DFT results

r2SCAN predicts that LiLa2TaO6 (I4/m) has an energy of formation of -3.36 eV per atom. r2SCAN gives rhombohedral magnesium orthotellurate (R3, #146) an energy of formation of -2.33 eV per atom. r²SCAN+rVV10 predicts that Rb2SiAs2 (Ibam) has an energy of formation of -0.58 eV per atom. r2SCAN predicts that hexagonal VMn2Se3 (P6_3/mcm, #193) has an energy of formation of -0.96 eV per atom. r²SCAN+U predicts that orthorhombic yttrium niobate (Cmcm, #63) has an energy of formation of -3.38 eV per atom. PBE predicts that Rb5GaSe4 (P21/m) has an energy of formation of -1.02 eV per atom. r²SCAN+rVV10 gives orthorhombic AlEuBS4 (I222, #23) an energy of formation of -1.34 eV per atom. r2SCAN predicts that AlF3 (Cmmm) has an energy of formation of -3.80 eV per atom. As measured, AlF3 (R-3c) has a formation enthalpy of -1490 kJ/mol (298 K). r2SCAN predicts that trigonal iron vanadate (P3_121, #152) has an energy of formation of -2.13 eV per atom. Experiment gives FeVO4 (P-1) a formation enthalpy of -277.72 kcal/mol (298 K). r²SCAN+rVV10 predicts that trigonal TbTl4Te5 (P3m1, #156) has an energy of formation of -0.56 eV per atom. r²SCAN+rVV10 predicts that rhombohedral TlNi3NaS2 (R-3m, #166) has an energy of formation of -0.44 eV per atom. r²SCAN+rVV10 gives hexagonal OsZr2Te2 (P6_3/mmc, #194) an energy of formation of -0.40 eV per atom. r²SCAN+U gives Fe2OF4 (Ima2) an energy of formation of -2.30 eV per atom. r2SCAN gives trigonal Cu3Li4S4 (P3m1, #156) an energy of formation of -0.75 eV per atom. r2SCAN predicts that orthorhombic ZnTmCsTe3 (Cmcm, #63) has an energy of formation of -1.30 eV per atom. r2SCAN gives hexagonal GaCoHf (P-62m, #189) (non-spin-polarized) an energy of formation of -0.49 eV per atom. rev-vdW-DF2 gives triclinic Ge2H7Cl3 (P1, #1) an energy of formation of -0.26 eV per atom. r2SCAN predicts that Hf3SbN (Cmcm) has an energy of formation of -1.08 eV per atom. r2SCAN gives orthorhombic NbZrAs (Pnma, #62) an energy of formation of -0.99 eV per atom. r2SCAN predicts that monoclinic VTeS (P2_1/m, #11) has an energy of formation of -0.79 eV per atom. PBE predicts that orthorhombic AlY3O6 (Cmc2_1, #36) has an energy of formation of -3.43 eV per atom. r²SCAN+rVV10 predicts that orthorhombic ThCaCsCl7 (Cmcm, #63) has an energy of formation of -2.60 eV per atom. PBE predicts that orthorhombic gadolinium oxide (Fddd, #70) has an energy of formation of -3.27 eV per atom. As measured, Gd2O3 (Ia-3) has a formation enthalpy of -1819.6 kJ/mol (298.15 K). r²SCAN+rVV10 gives orthorhombic manganese disulfide (Pnnm, #58) an energy of formation of -0.71 eV per atom. Experiment gives MnS2 (Pa-3) a formation enthalpy of -53.5 kcal/mol (298 K).